Computed values

Task: estimate the r²SCAN+rVV10 result for single Al atom on suspended pristine single-layer h-BN, 6% biaxial tension applied (remark: not checked against measurements).
Answer: through-plane migration barrier across the sheet from the landing site 2.54 eV

Task: estimate the ωB97X-D3(BJ) result for gaseous Nb(C2H5)I4.
Answer: dipole moment μ 1.38 D

Task: estimate the transition-state theory on rev-vdW-DF2//r²SCAN+rVV10 result for the reaction MoO2Cl2 → MoOCl2* + O* at a full inhibitor layer of pyrrole (bound by pyrrole → C4H4N* + ½ H2; 4.6 per nm²) on Mo(110) (clean surface) (surface cell area 1.54 nm², p = 10 Pa) (remark: not checked against measurements; from a constrained structure, not a true saddle; includes a rearrangement of the surface; the adsorbed precursor is ionized, so this holds only at about one per cell; the inhibitors move aside, over an unknown barrier; the product can fall back, so it assumes a further step that takes 1 s; the top may be a constrained point on the way into the layer; with estimated vibrations).
Answer: log10 of the net rate per site in s⁻¹ at 250 °C, ignoring competing reactions -0.4, log10 of the net rate per site in s⁻¹ at 400 °C, ignoring competing reactions -3.5 and log10 of the net rate per site in s⁻¹ at 550 °C, ignoring competing reactions -5.4

Task: estimate the PBEsol ΔSCF on r²SCAN+rVV10 geometries result for an O atom (bonded to H and C, and to Zr of the surface) of intact adsorbed acetic acid on clean (-111)-oriented monoclinic ZrO2 surface (adsorption density 0.75 nm⁻²) (remark: its lab check passed, but had no case like this; at best metastable, as a reacted form is lower).
Answer: oxygen 1s ionisation energy referred to the adsorbate-free surface's vacuum level after calibration against a single measured line 538.42 eV and binding energy offset of the oxygen 1s photoemission peak from the substrate's own peak 3.08 eV

Task: estimate the r²SCAN+rVV10 result for the reaction O-SiH2(NEt2)* + NH3 → O-SiH2(NH2)* + HNEt2 (co-reactant's ligand exchange; following O-H* + SiH2(NEt2)2 → O-SiH2(NEt2)* + HNEt2; the grafted Si is bonded to one O of the surface) on α-cristobalite SiO2(101) with 4.9 Q3 silanols (single Si-OH) per nm² (surface supercell of 1.63 nm²).
Answer: product-state bond length of the newly formed Si–N bond 1.72 Å and product-state bond length of the newly formed H–O bond 0.99 Å

Q: What does r²SCAN+rVV10 give for tin ad-atom on a single freestanding sheet of 2H-phase WSe2?
A: The charge state with the lowest formation energy at midgap EF is 0.00 e.

Q: What does r²SCAN+rVV10 give for boron-doped wurtzite AlN (8.33% of cation sites) ((0001) film, 0% biaxial strain, one Al44B4N48 SQS, single-domain) (remark: not checked against measurements)?
A: The piezoelectric stress coefficient e33 is 1.39 C/m2, the piezoelectric stress coefficient e31 is -0.54 C/m2, the piezoelectric stress coefficient e15 is -0.24 C/m2 and the clamped-film piezoelectric coefficient e31,f is -0.93 C/m2.

Q: What does DFT-r2SCAN give for a substitutional Cu impurity at the Mo site in MoSi2 (moly disilicide) in I4/mmm (remark: not checked against measurements)?
A: The formation energy relative to the most stable Cu site in the extreme Mo-rich limit, where a native defect has zero formation energy is 5.62 eV, the formation energy relative to the most stable Cu site in the extreme Si-rich limit, where a native defect has zero formation energy is 0.00 eV and the E_f − E_f,min for Cu sites at mid-range chemical potentials is 1.19 eV.

Q: What does r²SCAN+rVV10 give for a stack of two oppositely oriented ZrSe2 monolayers halfway between the AbC AcB and AbC BaC arrangements (biaxial strain of -4%, stacking sequence read from the bottom up, capital letters denote anions) (remark: not checked against measurements)?
A: The relative stacking energy (AbC AcB set to zero) is 12.15 meV per unit cell and the perpendicular distance between facing atomic planes of neighbouring layers is 3.225 Å.

Q: What does DFT (LDA) give for wurtzite-structure GaN containing 12.5 at.% calcium and 12.5 at.% hafnium relative to total cations (zero stress, one Ga36Ca6Hf6N48 special quasirandom structure (SQS)) (remark: the same calculation in r2SCAN+rVV10 missed its lab check)?
A: The εxx^∞ (x ⊥ c) is 6.13 and the ion-clamped dielectric constant parallel to c is 6.33.

Q: What does DFT-HSE06 give for a vacancy on the O sublattice in monoclinic hafnium dioxide (charge -1, spin 1/2, on the O site with 4 Hf at a mean 2.20 Å, about C1 symmetry, nucleus: Hf with 6 O at 2.05 to 2.25 Å, 3.39 Å from the atom with the most spin) (remark: hardly checked against measurements for such a metal; the orbital term is left out, and may be large; the isotropic part lacks core polarization)?
A: The ¹⁷⁷Hf A-tensor eigenvalue of smallest magnitude is 43.9 MHz, the hafnium-177 hyperfine interaction tensor eigenvalue with the middle absolute value is 45.6 MHz and the ¹⁷⁷Hf principal hyperfine coupling constant (largest in magnitude) is 58.1 MHz.

Task: estimate the HSE06 on r²SCAN geometries result for an In atom (bonded to 5 O at 2.08 to 2.23 Å) in amorphous InGaZnO_x (In/Ga/Zn molar ratio 4/2/3) (melt-quench model no. 2, without defects) (remark: such values missed their lab check, which had only other elements; a learned potential made the glass).
Answer: ¹¹⁵In quadrupolar coupling constant C_Q -97 MHz

Q: What does rev-vdW-DF2 give for TaCl4 (tantalum(IV) chloride) in C2/m (remark: not checked against measurements)?
A: The E_form is -1.49 eV per atom.
Experiment gives it a formation enthalpy of -705 kJ/mol (monoclinic, 298 K).

Q: What does vdW-DF2 give for HexSH adsorbed on W(110), with half a layer of O in threefold hollows (2×1) (coverage 0.88 × 10¹⁴ cm⁻², molecular state) (remark: at best metastable, as a reacted form is lower in r2SCAN+rVV10)?
A: The d_min(S_ads-W_surf) is 2.73 Å.

Task: estimate the scalar-relativistic r²SCAN result for an isolated neutral Ne–Na atom pair (lowest-energy spin-unrestricted solution found).
Answer: expectation value of the S² operator with the atoms 1.4 Å apart 0.75, expectation value of the S² operator with the atoms 1.5 Å apart 0.75, expectation value of the S² operator with the atoms 1.6 Å apart 0.75, expectation value of the S² operator with the atoms 1.8 Å apart 0.75, expectation value of the S² operator with the atoms 2 Å apart 0.75 and expectation value of the S² operator with the atoms 2.2 Å apart 0.75

Task: estimate the transition-state theory on r²SCAN+rVV10 (no better than guessing on published processes) result for the initial uptake of tricarbonyl(trimethylenemethane)ruthenium after the inhibitor acetylacetone (enol) (100 Pa; a layer with a one-molecule gap in each cell wherever it stays) on bare Ru(0001) against ZrO2(-111) (monoclinic, hydroxylated, 4.5 bridging OH per nm²) (precursor pressure of 10 Pa) (remark: this method missed its lab check on sticking probabilities; first steps on ideal surfaces, not a film's selectivity; the limits are for a further step that takes 1 s or no time; this approach missed its lab check on selectivity; uptake on Ru(0001) is rough; uptake on ZrO2 may be too low).
Answer: lower limit of the common logarithm of the Ru(0001)-to-ZrO2 uptake-rate ratio at 150 °C 16.6, lower limit of the common logarithm of the Ru(0001)-to-ZrO2 uptake-rate ratio at 250 °C 14.3, lower limit of the common logarithm of the Ru(0001)-to-ZrO2 uptake-rate ratio at 350 °C 12.6, maximum log10 ratio of uptake rates, Ru(0001) over ZrO2, at 150 °C (upper bound) 19.8, maximum log10 ratio of uptake rates, Ru(0001) over ZrO2, at 250 °C (upper bound) 18.4 and maximum log10 ratio of uptake rates, Ru(0001) over ZrO2, at 350 °C (upper bound) 16.1

Task: estimate the transition-state theory on r²SCAN+rVV10 result for the reaction Ru(acac)2(CO)2 → Ru(acac)2(CO)* + CO* (Ru(acac)2(CO)2 = bis(acetylacetonato)dicarbonylruthenium) at a full inhibitor layer of (dimethylamino)trimethylsilane (bound by SiMe3(NMe2) → SiC5H14N* + ½ H2; 1.9 per nm²) on Ru(0001) (clean surface) (surface cell area 1.57 nm², p = 10 Pa) (remark: not checked against measurements; a lower path may exist; from a constrained structure, not a true saddle; the inhibitors move aside, over an unknown barrier; the product can fall back, so it assumes a further step that takes 1 s; the top may be a constrained point on the way into the layer; with estimated vibrations).
Answer: log10 of the net rate per site in s⁻¹ at 150 °C, ignoring competing reactions -5.7, log10 of the net rate per site in s⁻¹ at 250 °C, ignoring competing reactions -3.0 and log10 of the net rate per site in s⁻¹ at 350 °C, ignoring competing reactions -4.5

Task: estimate the r²SCAN-D4//ωB97X-D3(BJ) result for the gas-phase insertion pathway from TiCl4 + SiCl2 to Ti(SiCl3)Cl3 (remark: the same calculation in ωB97M-V missed its lab check on transition metals' reaction enthalpies).
Answer: H(products) − H(reactants) at 298 K -78.7 kJ mol⁻¹

Task: estimate the PBEsol (partly with r²SCAN force constants) + T-matrix and Boltzmann transport result for Te on Si's site in diamond cubic Si in Fd-3m (charge +2, no free-carrier scattering, 1e20 defects/cm³) (remark: the same calculation in r2SCAN missed its lab check on dopants that give free carriers).
Answer: reduction in lattice thermal conductivity at 300 K 55 % and defect-induced thermal resistivity at 300 K 9.3 m K/kW

Q: What does LAK on r²SCAN geometries give for an O atom (bonded to 2 In and 1 Zn; to 2 In, 1 Ga and 1 Zn without the defect; 2.74 Å from the defect) at an O vacancy (charge +2; the missing O was bonded to 1 In, 1 Ga and 1 Zn; nearest metals Ga at 1.7 Å, Zn at 2.4 Å, In at 2.9 Å, Zn at 3.1 Å and In at 3.6 Å) in amorphous InGaZnO4 cooled from the melt at 270 K/ps (remark: such values missed their lab check; a learned potential made the glass; the structure isn't a minimum in HSE06)?
A: The nuclear quadrupole coupling constant C_Q of ¹⁷O is 4.91 MHz.

Task: estimate the RPBE//r²SCAN+rVV10 result for the reaction Al* + 3 F* + 2 Si(CH3)3(OCH3)(g) → Al vacancy + AlF(OCH3)2(g) + 2 SiF(CH3)3(g) at a top Al atom (originally bonded to 3 F and 3 O) on fluorinated α-Al2O3(0001) with 10.2×10¹⁴ F/cm² (rebuilt surface geometry, in-plane cell area 1.37 nm²) (remark: r2SCAN+rVV10 missed its lab check on which materials etch; the starting site has a lower form; the surface has many rebuilt forms, and lower ones may exist).
Answer: overall ΔE per removed atom 2.69 eV

Task: estimate the rev-vdW-DF2//r²SCAN+rVV10 result for the etch step *AlF + *F → AlF2(g) (the Al is an adatom, and takes F from the terrace) on (111) surface of aluminum carrying 3.6 F per nm² on the terrace (cell area 1.10 nm²) (remark: not checked against measurements; a lower path may exist; the saddle may be that of another motion).
Answer: kinetic barrier 0.12 eV and reverse activation barrier relative to the adsorbed products 0.64 eV

Q: What does HSE06 + Boltzmann transport with a constant mean free path give for ScAg4 in I4/m (r2SCAN structure) (remark: the same calculation in r2SCAN missed its lab check; a component's sign depends on the scattering that is assumed)?
A: The ordinary Hall coefficient R0 at 295 K in a weak field parallel to a (negative for electron-like carriers) is 3.28 ×10⁻¹⁰ m³/C, the ordinary Hall coefficient R0 in the low-field limit (T = 295 K, H ∥ c, negative for electrons) is 0.872 ×10⁻¹⁰ m³/C and the direction-averaged ordinary low-field Hall coefficient RH at 295 K (negative for electrons) is 2.48 ×10⁻¹⁰ m³/C.

Task: estimate the PBEsol + dilute-defect thermodynamics result for a vanadium-on-Al antisite defect in Al3V (vanadium trialuminide) in I4/mmm (D0_22 structure, Wyckoff multiplicity 4, site symmetry -4m2) (remark: not checked against measurements).
Answer: effective formation energy at 300 °C in the stoichiometric crystal 1.54 eV, Arrhenius formation energy at 300 °C in Al-rich material (0.2 at.% excess Al) 3.23 eV and Arrhenius formation energy at 300 °C in V-rich material (0.2 at.% excess V) 0.28 eV